DFT results

Ta2O5 (space group Pmmn), (010) surface, 19.5 Å film / DFT-PBEsol / electron affinity: 4.63 eV; vs experimental value: Ta2O5 (phase not stated): electron affinity 3.3 eV
MgZn₄S₄Se (space group R3m) / DFT-PBEsol / formation energy: -0.90 eV/atom
AgReO₄ (silver rhenium oxide) (space group I4₁/a), neutral Cuᵢ defect, 24-atom cell, chemical potentials of the pure elements / LAK (remark: doubtful: it includes the strain energy of another functional's geometry) / formation energy: 2.04 eV
AgSbO₃ (space group R3̄c) / DFT-PBE (remark: doubtful) / lattice constant c: 13.81 Å
Ga3Al3As5Sb (space group P3m1), neutral As-on-Sb antisite, 48-atom cell / DFT-r2SCAN / mean outward shift of the defect site's first shell of neighbours: -0.120 Å / largest shift of a host atom: 0.142 Å
MnP-type PdSi (100) surface, thickness t = 8.4 Å / DFT-PBEsol (remark: doubtful: it includes the strain energy of another functional's geometry) / surface energy: 1.88 J/m2
quartz (SiO₂) (space group P3₁21), (0001)-oriented surface, thickness t = 7.4 Å / optB88-vdW (remark: doubtful: it includes the strain energy of another functional's geometry) / surface energy: 2.41 J/m2; vs experimental value: SiO2 (quartz, P3121): mean surface energy 0.78 J/m² (powder)
MnPtAs (manganese platinum arsenide) (space group F4̄3m), (110)-oriented surface, thickness t = 4.2 Å / DFT-PBEsol / density of states within about 0.2 eV of the Fermi level: 0.699 states/eV per atom / spin polarisation near the Fermi level: 31.76 % / largest spin moment on one atom: 3.841 μB
Rh₂Co₃CuNi₂ intermetallic (space group Fmm2) / DFT-PBE / mean distance from Cu to its 12 nearest neighbours: 2.575 Å
Sc₂Al intermetallic, slab cut parallel to the (112̄0) plane, thickness ≈ 7 Å, Mg substituted for the outermost Sc / DFT-PBE / mean distance to the nearest neighbour: 2.901 Å / height between the outermost atoms: 5.182 Å / distance from a replaced site to the nearest atom of the rest of the film: 2.904 Å
Li₂HfF₆ (lithium hafnium fluoride) (space group P3̄1m), (112̄0)-oriented surface, thickness t = 10.1 Å / WC / electron affinity: 2.93 eV
ordered Mg₀.₈Zn₀.₂O (space group C2/m) / rigid-ion Morse (force field) / volume: 9.4 Å³/atom
Mg₂ZnO₃ (magnesium zinc oxide) (space group P3̄m1), (101̄0)-oriented surface, thickness t = 5.2 Å / DFT-PBE (remark: doubtful: it includes the strain energy of another functional's geometry) / surface energy: 2.44 J/m2
1T-PtTe₂, neutral Ptᵢ defect, cell size N_atoms = 27 / DFT-PBE / density of states within about 0.4 eV of the Fermi level: 0.435 states/eV per atom
RuRhAl₂ intermetallic (space group P4/mmm), (110)-oriented surface, thickness t = 10.5 Å / DFT-PBEsol / work function: 4.82 eV
TiOBr (space group Pmmn), sheet, 2 layers / PBE+D3(BJ) / density of states within about 0.2 eV of the Fermi level: 0.522 states/eV per atom
ScTaGe₄ (scandium tantalum germanide) (space group F222), (110)-oriented surface, thickness t = 4.5 Å / DFT-PBE / mean distance to the nearest neighbour: 2.575 Å / distance between the film's outermost nuclei: 3.185 Å / shortest distance between two atoms: 2.558 Å
K₄CdP₂ (potassium cadmium phosphide) (space group R3̄m) / r²SCAN+D3(BJ)-ATM / volume: 35.3 Å³/atom
Mo2TeS3 (space group Cm), sheet, 2 layers / PBE+D3(BJ) (remark: doubtful) / electron affinity: 3.56 eV
ZrTiSn₂S₈ (zirconium titanium tin sulfide) (space group P2), two-dimensional (2D) nanosheet, 1L / DFT (LDA) / ionization energy: 6.68 eV
In₄P₂AsSb (space group Amm2), neutral As_In defect (next to 2 P and 2 Sb), cell size N_atoms = 32 / DFT-PBE / calculated gap between filled and empty levels: 0.000 eV
Sb₆SeTe₈ (space group P1), neutral V_Sb defect (site 1 of 6), 30-atom cell, chemical potentials of the pure elements / DFT-PBE / formation energy: 1.70 eV
SnGeSi₂O₈ (space group Pmmm) / HSE06@PBE / calculated band gap: 4.05 eV
W₂Mo₂Te₇Se, two-dimensional (2D) nanosheet / MS2 / density of states within about 0.4 eV of the Fermi level: 0.222 states/eV per atom